RPBE gives a (101)-oriented surface of La2NiBi [Pnma, #62] (remark: on (101), C next to La, H to La and Ni) an activation barrier Ea for dissociating gaseous CH4 on the surface, calculated with the RPBE functional of 1.08 eV, an ETS for CH4 dissociation in RPBE of 1.08 eV and a RPBE dissociative adsorption energy of CH4 (adjacent fragments) of -0.42 eV.

RPBE gives a (112)-oriented surface of Sr5Ge3 [I4/mcm, #140] (remark: on (112), C next to Sr, H to Ge and Sr) an activation barrier Ea for dissociating gaseous CH4 on the surface, calculated with the RPBE functional of 1.10 eV, an ETS for CH4 dissociation in RPBE of 1.10 eV and a RPBE dissociative adsorption energy of CH4 (adjacent fragments) of 0.30 eV.